First-principles data

crystal, space group, case, method, remark, result, measured
Na2InYI6, R3, -, DFT-PBEsol, -, lowest Γ-point phonon frequency excluding acoustic modes (imaginary reported as negative) 29.14 cm⁻¹; one-third of the trace of the high-frequency dielectric tensor 4.578; zero-frequency electronic refractive index (directional average) 2.140, -
trigonal Sn₂TiTe₆, #162, -, rVV10, doubtful: it relaxed to a cell whose proportions differ from the given one's by over 8%, lowest Γ-point phonon frequency excluding acoustic modes (imaginary reported as negative) 28.94 cm⁻¹, -
rhombohedral Ti₃SeS₅, #146, in the Zr₃SeS₅ lattice, r2SCAN+D3(BJ), -, lowest Γ-point phonon frequency excluding acoustic modes (imaginary reported as negative) -58.39 cm⁻¹, -
triclinic Zn₂Ge₂P₂SbAs, #1, ε_biax = +0.8% in the (001) plane, MACE-MPA-0+D3(BJ) (machine-learned potential), -, lowest Γ-point phonon frequency excluding acoustic modes (imaginary reported as negative) 67.58 cm⁻¹, -
orthorhombic potassium niobium oxide, -, ε_biax = -2.4% in the (001) plane, DFT-PBEsol, -, lowest Γ-point phonon frequency excluding acoustic modes (imaginary reported as negative) 175.9 cm⁻¹; one-third of the trace of the high-frequency dielectric tensor 5.413; zero-frequency electronic refractive index (directional average) 2.327, "unstrained KNbO3 (Amm2): electronic permittivity 4.69, refractive index 2.33 (at 633 nm)"
rhombohedral SnTlBr₃, #148, in the TlSnCl₃ lattice, DFT (LDA), -, lowest Γ-point phonon frequency excluding acoustic modes (imaginary reported as negative) 35.37 cm⁻¹, -
hexagonal Au₅Mn, #189, -, DFT-HSE06, -, lowest Γ-point phonon frequency excluding acoustic modes (imaginary reported as negative) 54.13 cm⁻¹, -
orthorhombic HfCuAgSe₃, #63, -, PET-OMAD-S (machine-learned potential), -, lowest Γ-point phonon frequency excluding acoustic modes (imaginary reported as negative) 41.84 cm⁻¹, -
MoPt3, Pmmn, -1.6% biaxial strain in the (100) plane, MEAM (force field), -, lowest Γ-point phonon frequency excluding acoustic modes (imaginary reported as negative) 56.31 cm⁻¹, -
monoclinic MgTeSe₄, #13, -, PET-OMat-S (machine-learned potential), -, lowest Γ-point phonon frequency excluding acoustic modes (imaginary reported as negative) 37.24 cm⁻¹, -
MgCdZnO3, R3m, -, HSEsol, -, lowest Γ-point phonon frequency excluding acoustic modes (imaginary reported as negative) 58.99 cm⁻¹, -
monoclinic CdZnHgMgTe₄, #8, -, GAM, -, lowest Γ-point phonon frequency excluding acoustic modes (imaginary reported as negative) 24.97 cm⁻¹, -
rhombohedral LaFClI, #160, ε_biax = -1.5% in the (0001) plane, rVV10, -, lowest Γ-point phonon frequency excluding acoustic modes (imaginary reported as negative) 77.90 cm⁻¹, -
PbCd3SSe3, Pmm2, -, DFT-r2SCAN, -, lowest Γ-point phonon frequency excluding acoustic modes (imaginary reported as negative) 16.58 cm⁻¹; one-third of the trace of the high-frequency dielectric tensor 6.453; zero-frequency electronic refractive index (directional average) 2.540, -
zinc-blende aluminium phosphide, -, uniaxially strained by +3.6% along [111], DFT-r2SCAN, -, lowest Γ-point phonon frequency excluding acoustic modes (imaginary reported as negative) 416.6 cm⁻¹; one-third of the trace of the high-frequency dielectric tensor 7.384; zero-frequency electronic refractive index (directional average) 2.717; Δn (ne − no) 0.052, "unstrained AlP (zinc-blende, F-43m): electronic permittivity 7.5; unstrained AlP (zincblende, F-43m): refractive index 3 (300 K)"
trigonal InCaNaF₆, #143, -, DFT-r2SCAN, -, lowest Γ-point phonon frequency excluding acoustic modes (imaginary reported as negative) 68.17 cm⁻¹; one-third of the trace of the high-frequency dielectric tensor 2.373; zero-frequency electronic refractive index (directional average) 1.540; Δn (ne − no) 0.031, -